{"formula": "Si3Ge7", "sg": "R3m, rhombohedral", "case": "-2% (0001) biaxial strain", "xc": "DFT-HSE06", "V/N [Å3/atom]": 21.3}
{"formula": "carbon disulfide", "sg": "R-3c, rhombohedral", "case": "at 8 GPa", "xc": "PET-MAD-S 1.6+D3(BJ) (machine-learned potential)", "frequency of the lowest Γ-point optical mode (negative values denote imaginary frequencies) [1/cm]": 51.59}
{"formula": "calcium metaantimonate", "sg": "C2/m, monoclinic", "case": "in the CaV2O6 lattice", "xc": "DFT-PBEsol", "mean distance to the closest neighbouring atom [Å]": 1.922, "average distance from the Sb site to its 5 nearest neighbors [Å]": 1.971}
{"formula": "sodium hexafluorotantalate", "sg": "Fm-3m, cubic", "xc": "DFT-r2SCAN", "remark": "doubtful", "CBM effective mass [m₀]": 7.28}
{"formula": "InCuAuY", "sg": "Imm2, orthorhombic", "xc": "r²SCAN+D3(BJ)-ATM+SOC", "V/N [Å3/atom]": 19.3}
{"formula": "GaNiRhZr", "sg": "F-43m, cubic", "xc": "DFT (LDA)", "V/N [Å3/atom]": 14.3}
{"formula": "tetragonal germanium arsenide", "xc": "HISS", "V/N [Å3/atom]": 19.9}
{"formula": "GeSiO4", "sg": "Cmmm, orthorhombic", "case": "+0.8% (010) biaxial strain", "xc": "HSE06+BSE", "BSE refractive index at 589 nm": 1.944}
{"formula": "NbTa3K4O12", "sg": "Im-3m, cubic", "xc": "DFT-r2SCAN", "remark": "doubtful", "harmonic average of the effective mass of holes over crystal directions [m₀]": 1.476}
{"formula": "Al3Ga4N5AsP", "sg": "Cm, monoclinic", "xc": "DFT-r2SCAN", "formation energy [eV/atom]": -0.64}
{"formula": "Ag5MgSr", "sg": "I-4m2, tetragonal", "xc": "optB88-vdW", "remark": "doubtful: it includes the strain energy of another functional's geometry", "formation energy [eV/atom]": -0.24}
{"formula": "Ti3MoSi2Ge2", "sg": "Pmm2", "xc": "DFT-PBEsol", "V/N [Å3/atom]": 15.1}